[DFT (PBE)] TaSiC2 (P3m1, trigonal), +0.5% biaxial strain in the (0001) plane: lattice constant a = 3.237 Å, lattice constant c = 16.52 Å, density = 7.742 g/cm³, mean distance to the nearest neighbour = 1.971 Å, shortest distance from Ta to its first shell of neighbours = 2.048 Å, longest distance from Ta to its first shell of neighbours = 2.167 Å
[PBE+D3(BJ)] VMoSe3S (P3m1, trigonal), at 1 GPa: lattice constant a = 3.234 Å, lattice constant c = 12.22 Å, density = 6.242 g/cm³, mean distance to the nearest neighbour = 2.453 Å, shortest distance from V to its first shell of neighbours = 2.460 Å, longest distance from V to its first shell of neighbours = 2.464 Å
[DFT (PBE)] Ga2AlSb3 (P3m1, trigonal), +1.6% biaxial strain in the (0001) plane: lattice constant a = 4.453 Å, lattice constant c = 21.57 Å, density = 4.766 g/cm³, mean distance to the nearest neighbour = 2.709 Å, shortest distance from Sb to its first shell of neighbours = 2.704 Å, longest distance from Sb to its first shell of neighbours = 2.720 Å
[DFT (PBE)] AlAsO4 (P3121): lattice constant a = 5.141 Å, lattice constant c = 11.47 Å, density = 3.149 g/cm³, mean distance to the nearest neighbour = 1.715 Å [measured: a = 5.06 Å, density 3.25 g/cm³ (trigonal, 298 K)]
[DFT (PBEsol)] AuCuNiSn (F-43m): lattice constant a = 6.231 Å, density = 12.03 g/cm³, mean distance to the nearest neighbour = 2.698 Å
[DFT (PBE)] FeSi-type RuSi (P213): lattice constant a = 4.739 Å, density = 8.058 g/cm³, mean distance to the nearest neighbour = 2.400 Å, shortest distance from Ru to its first shell of neighbours = 2.400 Å, longest distance from Ru to its first shell of neighbours = 2.903 Å [measured: a = 4.7 Å (cubic, T^4), density 8.3 g/cm³ (cubic, T^4)]
[DFT (PBEsol)] Y2ScAlO6 (R-3, rhombohedral): lattice constant a = 5.467 Å, lattice constant c = 13.04 Å, density = 5.104 g/cm³, mean distance to the nearest neighbour = 1.984 Å
[DFT (r2SCAN)] ordered W0.5Mo0.5S1.25Se0.75, atomically thin sheet: lattice constant a = 3.234 Å, lattice constant b = 11.20 Å, mean distance to the nearest neighbour = 2.435 Å, height between the outermost atoms = 3.307 Å, shortest distance from Se to its first shell of neighbours = 2.523 Å, longest distance from Se to its first shell of neighbours = 2.534 Å